Simulation summary

Calculations on LiLuTe2 (R-3m) with PET-OMAD-S+D3(BJ) (machine-learned potential) yield an E_f of -1.10 eV atom⁻¹.
Calculations on orthorhombic ordered NbW0.5Mo2.5 (Imm2, No. 44) with DFT (PBEsol) yield a mean density of states in a window of roughly ±0.2 eV centred on EF of 0.476 states/eV per atom.
With WC, we obtain for BaLaTi2O5 (P4/mmm) (remark: doubtful: it includes the strain energy of another functional's geometry) an E_f of -3.23 eV atom⁻¹.
Calculations on tetragonal AlO (P41212, No. 92) (lattice parameters set to GaO values) with hybrid DFT (HSE06) yield a calculated bandgap of 4.17 eV.
Calculations on hexagonal CsSrCO3F (P-6m2, No. 187) with GLLB-SC yield an effective mass of electrons of 0.55 mₑ.
With AM05, we obtain for KHI2 (R-3m) a hole eff. mass (directional harmonic avg.) of 1.147 mₑ, a G_VRH of 1.30 GPa, an isotropic Young's modulus in the Voigt–Reuss–Hill (VRH) scheme of 3.66 GPa, a single-crystal elastic constant C11 of 7.14 GPa and a single-crystal elastic constant C12 of 4.74 GPa.
Calculations on MgHgS2 (Pmc21) with DFT (PBEsol) yield a wavenumber of the lowest-lying optical phonon at the Brillouin zone centre (negative if imaginary) of 24.72 cm⁻¹.
With DFT (PBEsol), we obtain for monoclinic Cu4CdAl (C2/m, No. 12) an average Cd-site bond length (12 nearest neighbors) of 2.726 Å.
With optPBE-vdW, we obtain for trigonal TiVMo2N4 (P3m1, No. 156) a calculated bandgap of 0.00 eV.
With DD-RSH-CAM, we obtain for rhombohedral TlSbF6 (R-3m, No. 166) (input structure in space group C2/m) a calculated lowest direct bandgap of 8.414 eV.
With GLLB-SC, we obtain for B-Ta2O5 (remark: doubtful) a hole eff. mass (directional harmonic avg.) of 4.005 mₑ.
With GW (G0W0@PBE), we obtain for rhombohedral MgTiCl6 (R-3, No. 148) a calculated bandgap of 3.97 eV.
Calculations on rhombohedral La2PbI2 (R-3m, No. 166) (-1% (001) biaxial strain) with r²SCAN+D3(BJ) (remark: doubtful) yield an effective mass of electrons of 0.38 mₑ.
With PBEsol+DMFT, we obtain for NiRhAl2 (Fm-3m) a largest persistent d-electron local moment in the paramagnet of 0.097 μ_B, a max. d-shell μ_inst of 1.088 μ_B and a mass enhancement factor of 1.184.
Calculations on orthorhombic Sr4TiCoO8 (Cmmm, No. 65) (pressurized to 12 GPa) with vdW-DF-C09 yield a magnetic moment of 0.07 μB per atom.
Calculations on MoRuCo (P21/m) with MACE-MPA-0 (machine-learned potential) (remark: without LO-TO splitting) yield a highest Γ-point phonon frequency of 191 cm⁻¹.
With MVS, we obtain for rhombohedral BaSc2FeO6 (R-3, No. 148) a magnetic moment of 0.40 μB per atom.
Calculations on La4In5O13 (Pbam) with DFT (PBEsol) yield a wavenumber of the lowest-lying optical phonon at the Brillouin zone centre (negative if imaginary) of 40.32 cm⁻¹.
Calculations on LuNi2 Laves phase with HSEsol yield a mean density of states in a window of roughly ±0.2 eV centred on EF of 0.374 states/eV per atom.
Calculations on Au2SnSb (Imma) with DFT-LDA (remark: doubtful: it includes the strain energy of another functional's geometry) yield an energy relative to the R-3m ordering of 1.585 meV per atom.
With DFT (PBEsol), we obtain for tetragonal HfTiNi2Cu2In2 (I-4, No. 82) a mean atomic volume of 15.4 A^3/atom.
Calculations on trigonal Pb2Sc2S3Po2 (P-3m1, No. 164) with rVV10 yield a bulk modulus K of 38 GPa.
Calculations on orthorhombic WIr5 (Amm2, No. 38) (-2.4% (100) biaxial strain) with OFR2 yield a calculated bandgap of 0.00 eV.
Calculations on tellurite (TeO2) (pressurized to 4 GPa) with r²SCAN+D3(BJ) (remark: doubtful) yield a hole eff. mass (directional harmonic avg.) of 0.739 mₑ.